* Rb<sub>5</sub>OsO<sub>6</sub> (C2/m): r2SCAN shifted to the HSE06 gap theoretical optical absorption onset relative to E<sub>g</sub> 0.06 eV, threshold energy for direct absorption of 10 per micrometer 1.41 eV, absorption coefficient at 589 nm from direct transitions 0.00 per μm, η<sub>max</sub> of an ideal 0.5 μm thick solar cell (direct transitions only) 13.1 %
* BaNiSi3 (I4mm): r²SCAN avg. Bader vol. (Ba) 22.6 Å³, avg. Bader vol. (Ni) 15.6 Å³, avg. Bader vol. (Si) 18.1 Å³